{"formula": "interstitial Fe near the interface of SiO2 on Si(001) (model 2)", "case": "1.5 Å into the Si from interface 1, bonded to 4 O at charge +2, bonded to 6 Si at charge -2", "xc": "HSE06", "remark": "one site in one model; the defect moves or rebonds away from this site; its depth differs with its charge; this method missed its lab check", "Fermi contact coupling of 57Fe at the atom carrying the most spin, charge state +2 [MHz]": -25.5}